First-principles data

ordered MgSn0.5Si0.5P2 (space group I-4) by r2SCAN (remark: signs depend on the cell's orientation) => piezoelectric constant d14 -3.1 pC/N, piezoelectric constant d15 1.1 pC/N, piezoelectric constant d31 -0.2 pC/N, piezoelectric constant d36 -4.8 pC/N
Cu2WO4 (space group P-1), at 300 K by r2SCAN => heat-carrier mean free path (median) 8.9 nm, median group velocity of heat-carrying phonons 1.6 km/s, median τph (heat carriers) 5.2 ps